crystal, space group, method, effective valence band density of states (300 K) [cm⁻³], separation of the two highest valence bands in the VBM spin channel [eV], energy offset to the valence-band maximum of the other spin channel [eV]
Na₂Cr₂AsSe₆, "C2/m, No. 12", r²SCAN, 1.6e+20, 0.38, 0.23
LiAgMnI4, I-4, r²SCAN+U+rVV10, 6.5e+19, 0.00, 0.41
Cs3Cr2SnCl9, C2, r²SCAN+U+rVV10, 1.2e+19, 0.50, 1.37
Na₄NiTeO₆, "P1̄, No. 2", r²SCAN+U, 8.5e+20, 0.00, 0.49